formula  system  functional  remark  ⁷¹Ga QCC (C_Q) [MHz]
amorphous Ga-Zn oxide (Ga:Zn = 5:1)  Ga atom (bonded to 4 O; to 5 O without the defect; 3.86 Å from the defect) at interstitial H (charge -1; as a hydroxyl; nearest metals Ga at 2.4 Å, Ga at 2.5 Å, Ga at 2.8 Å, Ga at 3.0 Å and Ga at 3.2 Å)  HSE06 on r²SCAN geometries  such values missed their lab check; a learned potential made the glass; metals trap two of the electrons; includes a lasting rearrangement of the glass  39.1